Calculated properties

DFT-PBEsol predicts that cadmium at the aluminum position (next to 5 Al, 4 Ni, 4 Ru and 1 Ti) in TiRu$_2$NiAl$_2$ (P4mm) (on 1 of 8 sublattice sites) has an energy of substitution of 1.97 eV.

vdW-DF3-opt2 gives CoInSn (P4/mbm) a mean density of states in a window of roughly ±0.4 eV centred on E$_F$ of 0.685 states/eV per atom.

DFT (LDA) predicts that a two-dimensional structure of AlSiTe (R$\bar{3}$m) (2-layer-thick film) has a calculated direct gap E$_g$,dir of 1.421 eV.

DFT-r2SCAN gives P substituting for N in Co3N (P6322) (1 in 6) a mean density of states in a window of roughly ±0.4 eV centred on E$_F$ of 0.840 states/eV per atom, a near-E$_F$ spin polarization of -57.95 %, a total spin moment per cell of 22.64 μ_B and a maximum local spin moment of 1.399 μ_B.

vdW-DF3-opt2 predicts that the Ba$_4$Sr$_3$Ca$_2$ (100) surface (C2/m) (t$_{film}$ = 9.0 Å) (remark: doubtful: it includes the strain energy of another functional's geometry) has a surface energy σ of 0.49 J/m².

DFT-PBEsol gives a (10$\bar{1}$1) slab of elemental mercury (Hg) (P6$_3$/mmc) (t$_{film}$ = 10.0 Å) (remark: doubtful) a WF of 4.39 eV. In experiments on Hg (solid), the work function is 4.49 eV (bulk, stated for liquid or solid).

PBE0 gives palladium at the antimony position (site 2 of 2) in hexagonal GST-147 (on 1 of 16 sublattice sites) (remark: doubtful: the moment doesn't fit the electron count, so bands are partly filled on this k-mesh) a calculated largest energy gap near the Fermi level of 0.299 eV, a calculated HOMO-LUMO energy gap ΔE$_{HL}$ of 0.000 eV, a total spin moment per cell of 1.5 μ_B and a maximum local spin moment of 0.624 μ_B. Measurements on GeSb4Te7 (amorphous) find an optical gap of 0.5 eV (film, optical transmission).

DFT-r2SCAN gives the neutral platinum vacancy (site 2 of 4) in Pt$_7$Cu$_4$ (P$\bar{1}$) (cell size N$_{atoms}$ = 33) a mean density of states in a window of roughly ±0.4 eV centred on E$_F$ of 0.849 states/eV per atom.